Simulation summary

GFN1-xTB (tight binding) run on Nb1 S7 Se1 W3 (P3m1, No. 156) finished: bulk modulus = 59 GPa
PET-OMat-S+D3(BJ) (machine-learned potential) run on N8 Si3 Zr3 (R3, No. 146) finished: bulk modulus = 155 GPa